With WC, we obtain for Ge₄SiC [P3m1] (external pressure of 5 GPa) a near-Fermi-level density of states (DOS, window half-width ≈ 0.2 eV) of 0.146 states/eV per atom. With WC, we obtain for MgSc₃Se [Cmmm] a near-Fermi-level density of states (DOS, window half-width ≈ 0.2 eV) of 0.849 states/eV per atom. With TASK, we obtain for ScPtCuSn [F-43m] a near-Fermi-level density of states (DOS, window half-width ≈ 0.2 eV) of 0.293 states/eV per atom and a ⟨vF⟩ of 5.769 10⁵ m/s. Calculations on Ti₂TaRu [Ama2] with MGGAC yield a near-Fermi-level density of states (DOS, window half-width ≈ 0.2 eV) of 0.940 states/eV per atom.